Task: estimate the HSE result for the (11-20) facet of ZnInPS (R3m, #160) (16.0 Å thick film).
Answer: calculated smallest direct gap 2.137 eV

Task: estimate the DFT-LDA result for a Cr atom occupying a vanadium lattice site (Cr(V)) (8-fold site) in V7Sn (I4/mmm, #139) (1 out of 28).
Answer: density of states within about 0.4 eV of the Fermi level 1.219 states/eV per atom

Q: What does SOGGA give for NiBi2O6 (P42/mnm, #136) (remark: doubtful)?
A: The net magnetic moment is 0.14 μB/atom.

Task: estimate the GGA-PBEsol result for the (100) facet of La4RuIr (Cmmm, #65) (18.8 Å thick film).
Answer: work function 2.71 eV

Task: estimate the optB88-vdW result for the (111) surface of Rh6Al2B (Fm-3m) (4.5 Å film).
Answer: density of states within about 0.2 eV of the Fermi level 1.360 states/eV per atom

Q: What does r²SCAN give for MgGaAlSe2TeS (P1, #1)?
A: The hole mass (harmonic mean over directions) is 1.077 m_e, the shear modulus (Hill average) is 20.57 GPa, the Young's modulus (Hill average) is 52.21 GPa, the energy of mixing from MgGaAlSe2Te2 and MgGaAlSe2S2 in the C2 structure is 9.622 meV/atom, the Poisson's ratio (Hill average) is 0.269 and the longitudinal speed of sound in a polycrystal is 4.070 km/s.

Q: What does rev-vdW-DF2 give for Rh3Se8 (R-3, #148)?
A: The density of states within about 0.4 eV of the Fermi level is 0.326 states/eV per atom.

Task: estimate the r2SCAN+D3(BJ) result for the (010) surface of Cu2HfS3 (P21/m) (7.3 Å film).
Answer: electron affinity 3.87 eV

Task: estimate the DFT-LDA result for a Cl atom occupying a N lattice site (Cl(N)) in CuBC4N4 (P-43m, #215) (1 out of 16) (remark: doubtful: the run may have ended in a false, metastable or unconverged electronic or spin state).
Answer: net spin moment of the cell 0.000 μB and largest spin moment on one atom 0.000 μB

Q: What does HSE give for a F atom occupying an O lattice site (F(O)) in Al2CO (I-42d, #122) (1 out of 8) (remark: doubtful)?
A: The net spin moment of the cell is 0.000 μB and the largest spin moment on one atom is 0.000 μB.

Q: What does GGA-PBEsol give for the (11-20) facet of BaZnSn (P63/mmc, #194) (9.3 Å thick film)?
A: The ionization energy is 3.17 eV.

Q: What does r2SCAN-L give for a neutral vacancy on the Ir sublattice (V(Ir)) (8-fold site) in Ir3InAl2 (P4/mmm, #123) (24-atom supercell, referenced to the pure elements) (remark: doubtful: it includes the strain energy of another functional's geometry)?
A: The formation energy is 1.66 eV.

Q: What does r2SCAN+D3(BJ) give for an atomically thin sheet of TaSnSSe3 (Pm, #6) (1 ML)?
A: The density of states within about 0.2 eV of the Fermi level is 0.394 states/eV per atom.

Task: estimate the HSE result for the (11-20) facet of InBiO2 (R-3m, #166) (8.4 Å thick film).
Answer: work function 3.83 eV

Q: What does HSE give for the (11-20) facet of ordered MgSe0.5Te0.5 (P3m1, #156) (13.2 Å thick film)?
A: The electron affinity is 3.16 eV.

Q: What does r2SCAN+rVV10 give for a Zn atom occupying a Cu lattice site (Zn(Cu)) in CuSbTe (Pnma, #62) (1 out of 8) (remark: doubtful: it includes the strain energy of another functional's geometry)?
A: The substitution energy is 0.06 eV.

Q: What does r²SCAN give for a neutral vacancy on the Ni sublattice (V(Ni)) (next to 3 Sc and 6 Sn) in ScNiSn (P-62m, #189) (periodic cell with 27 atoms)?
A: The density of states within about 0.4 eV of the Fermi level is 0.426 states/eV per atom.

Q: What does r²SCAN give for a neutral vacancy on the Zn sublattice (V(Zn)) (site 2 of 2) in ordered Mg0.4Zn0.6S (Imm2, #44) (periodic cell with 30 atoms)?
A: The net spin moment of the cell is 2 μB and the largest spin moment on one atom is 0.318 μB.

Task: estimate the r2SCAN+SOC result for the (100) facet of Au2Ag (Pnma, #62) (11.6 Å thick film).
Answer: surface energy 1.15 J/m2

Q: What does r²SCAN give for a neutral vacancy on the Al sublattice (V(Al)) (site 3 of 3) in WRu6Al5 (Cmmm, #65) (periodic cell with 36 atoms)?
A: The mean outward shift of the defect site's first shell of neighbours is -0.028 Å and the largest shift of a host atom is 0.048 Å.

Q: What does DFT-LDA give for a (001)-cut slab of HfSi (around 8 Å in thickness)?
A: The work function is 4.26 eV.

Q: What does r²SCAN give for a La atom occupying a Ti lattice site (La(Ti)) in C15 TiCr2 (1 out of 8)?
A: The density of states within about 0.4 eV of the Fermi level is 0.749 states/eV per atom.

Q: What does HSE give for the (010) facet of IrTe5 (C2/m, #12) (4.1 Å thick film)?
A: The calculated band gap is 0.00 eV.

Task: estimate the r2SCAN+D3(BJ) result for the (100) surface of Ag2CuSn (Pmmn) (9.2 Å film) (remark: doubtful).
Answer: density of states within about 0.2 eV of the Fermi level 0.299 states/eV per atom